Simulation summary

HSE06 on r2SCAN geometries gives an O atom (bonded to 2 In and 1 Zn at 1.96 to 2.11 Å) in amorphous In-Ga-Zn oxide (In:Ga:Zn = 5:1:6) (defect-free, quenched sample 7) (remark: such values missed their lab check; a learned potential made the glass; the sign means little, as η is near 1) a ¹⁷O QCC (C_Q) of -5.26 MHz.
HSE06 on r2SCAN geometries gives an O atom (bonded to 3 In; 2.75 Å from the defect) at interstitial H (charge -1; as a hydroxyl; nearest metals In at 2.7 Å, In at 2.8 Å, Zn at 2.9 Å, In at 3.2 Å and In at 3.3 Å) in a-InGaZnO (In:Ga:Zn = 10:1:1) (remark: such values missed their lab check; a learned potential made the glass; it may ionize in a larger cell; metals trap two of the electrons, and in HSE06 such forms are almost never as stable as charge +1) a ¹⁷O QCC (C_Q) of 4.24 MHz.
LAK on r2SCAN geometries gives an O atom (bonded to 3 In and 1 Zn; 2.72 Å from the defect) at an O vacancy (charge 0; the missing O was bonded to 1 In, 1 Ga and 2 Zn; nearest metals Ga at 1.3 Å, Zn at 1.8 Å, Zn at 1.9 Å, In at 2.4 Å and In at 3.3 Å) in a-InGaZnO (In:Ga:Zn = 2:3:1) (remark: such values missed their lab check; a learned potential made the glass; the sign means little, as η is near 1) a ¹⁷O QCC (C_Q) of 1.76 MHz.
LAK on r2SCAN geometries predicts that an O atom (bonded to 2 Ga and 1 Zn; 3.90 Å from the defect) at interstitial H (charge -1; as H on metal; nearest metals Zn at 1.7 Å, Zn at 1.7 Å, Zn at 2.8 Å, Zn at 3.1 Å and Ga at 3.2 Å) in a-GaZnO (Ga:Zn = 1:1) (remark: such values missed their lab check; a learned potential made the glass; usually not the lowest form at this charge) has a ¹⁷O QCC (C_Q) of 3.67 MHz.
HSE06 on r2SCAN geometries predicts that an O atom (bonded to 1 In and 2 Ga; 2.93 Å from the defect) at an O vacancy holding two H (charge +2; as one H on metal and a hydroxyl; the missing O was bonded to 1 In, 1 Ga and 1 Zn; nearest metals Ga at 2.0 Å, In at 2.2 Å, Zn at 2.2 Å, Ga at 3.2 Å and Ga at 3.8 Å) in a-InGaZnO (In:Ga:Zn = 1:4:1) (remark: such values missed their lab check; a learned potential made the glass) has a ¹⁷O QCC (C_Q) of 6.08 MHz.
HSE06 on r2SCAN geometries predicts that an O atom (bonded to 2 In and 1 Ga; 3.23 Å from the defect) at an O vacancy (charge +2; the missing O was bonded to 3 Ga; nearest metals Ga at 2.2 Å, Ga at 2.2 Å, Ga at 2.8 Å, Ga at 2.9 Å and Ga at 3.5 Å) in a-InGaO (In:Ga = 1:1) (remark: such values missed their lab check; a learned potential made the glass) has a ¹⁷O QCC (C_Q) of 6.38 MHz.
HSE06 on r2SCAN geometries gives an O atom (bonded to 3 In; 3.08 Å from the defect) at two interstitial H from a split H2 (charge 0; as one H on metal and a hydroxyl; the metals nearest to either H are In at 1.7 Å, In at 2.7 Å, In at 2.8 Å, In at 2.9 Å and In at 3.2 Å) in In2O3 in the amorphous phase (remark: such values missed their lab check; a learned potential made the glass; includes a lasting rearrangement of the glass) a ¹⁷O QCC (C_Q) of 6.06 MHz.
LAK on r2SCAN geometries gives an O atom (neighbours Ga at 1.93 Å (which has 4 O), In at 2.08 Å (5 O), In at 2.23 Å (6 O); 1.95 Å from the defect) at an O vacancy (charge +2; the missing O was bonded to 3 In and 1 Zn; nearest metals In at 2.1 Å, In at 2.4 Å, In at 2.7 Å, Zn at 2.8 Å and Zn at 3.4 Å) in a-InGaZnO (In:Ga:Zn = 2:1:3) (remark: such values missed their lab check; a learned potential made the glass; includes a lasting rearrangement of the glass) a ¹⁷O QCC (C_Q) of 4.94 MHz and an EFG asymmetry parameter η of 0.82.